Calculated properties

Calculations on Gd2CuTiO6 (Pmc21) with r2SCAN+U yield a shear modulus μ of 63 GPa and a Young modulus of 164 GPa.

Calculations on Ru4Sc3Sn (#229) (gap: HSE06, wavelength: 365, period: 100, width: 30, height: 150) with an index that was given by hand (remark: a lower bound, with an index that was given by hand) yield a 365 nm extinction ratio as a wire-grid polarizer of 67.6 dB.

Calculations on BaF6Ge (#166) with r2SCAN yield a magnetic moment per atom of 0.00 Bohr magnetons per atom.

Calculations on AlAu3CuGa3Te8 (#81) with r2SCAN+rVV10 yield an average volume per atom of 28.9 Å^3/atom.

With HSE06, we obtain for Rb3KSr3Bi(CO3)4SF3 (Pmm2) a calculated energy gap of 1.74 eV.

With r2SCAN, we obtain for SrLu3GaSiO9 (P21/c) a magnetic moment per atom of 0.00 Bohr magnetons per atom.

With r2SCAN+rVV10, we obtain for As4Cd3Ga4HgS4 (#6) a shear modulus μ of 30 GPa and a Young modulus of 78 GPa.

With r2SCAN, we obtain for Ca2N4Y3 (#166) an E_f of -1.60 eV per atom.

Calculations on As3Ge2Sb (#156) with r2SCAN+rVV10 yield a ρ of 5.28 g/cm³, an energy above the convex hull of competing phases of 47 meV atom⁻¹, a cohesive energy per atom of 3.36 eV per atom and a Fermi-level density of states of 0.07 per eV per atom.

With HSE06, with r2SCAN's spin-orbit correction, we obtain for CdMg2Te3 (#156) (wavelength: 355, thickness: 2000, diameter: 80, bias: 5, gap: HSE06, bands: semilocal) a calculated photodiode E_g of 2.19 eV.

Calculations on Cs4Zn2SnGeTe8 (F222) with r2SCAN+rVV10 yield a bulk modulus K of 14 GPa.

With r2SCAN, we obtain for the (01-15) B2CNb2 surface (#166) a workfunction of 4.10 eV.

With HSE06 with spin-orbit coupling, we obtain for BiO3Sc (#161) a single-axis share of the spin texture at the conduction band minimum in HSE06 of 84 %, a conduction-band-edge spin splitting calculated with HSE06 of 181 meV, an E_g (HSE06+SOC) of 4.03 eV, a VB-edge spin splitting Δ_v from HSE06 of 19 meV, a coefficient of the k-linear term in the conduction-band-edge spin splitting calculated with HSE06 of 0.92 eV Å and an overall single-axis fraction of the CBM spin texture (HSE06) of 84 %.

Calculations on Ag3NaSe8Si2Zn2 (#81) with r2SCAN yield a magnetic moment per atom of 0.00 Bohr magnetons per atom.

Calculations on CrIrMgS4 (#74) (temperature: 300) with Boltzmann equation in r2SCAN (remark: without scattering by spins) yield a Tr(κ_L)/3 (r2SCAN, T = 300 K) of 22.6 W/(m K), a lattice contribution to the thermal conductivity along the least conducting axis at 300 K, calculated by solving the BTE with the r²SCAN functional of 19.28 W/(m K) and a lattice thermal conductivity anisotropy ratio κ_max/κ_min at 300 K (BTE, r2SCAN) of 1.48.

With r2SCAN, we obtain for B16Dy4Mn3V (#6) a shear modulus μ of 204 GPa and a Young modulus of 456 GPa.